DFT results

indium gallium oxide (amorphous, 1 In per 1 Ga), O atom (neighbours Ga at 1.82 Å (which has 4 O), Ga at 2.05 Å (5 O), In at 2.19 Å (5 O); 2.48 Å from the defect) at an O vacancy with one H 3.3 Å away (charge -1; as H on metal; the missing O was bonded to 1 In and 2 Ga; the metals nearest to the vacant site are In at 1.5 Å, Ga at 1.7 Å, Ga at 2.7 Å, Ga at 3.5 Å and In at 3.7 Å) / LAK ΔSCF on r²SCAN geometries (remark: not checked against measurements; a learned potential made the glass; metals trap two of the electrons, and in HSE06 such forms are almost never as stable as charge +1; without the cell's charged background, about 0.2 eV higher per unit of positive charge) / ΔBE(O 1s) relative to the O mean in the defect-free film: -0.59 eV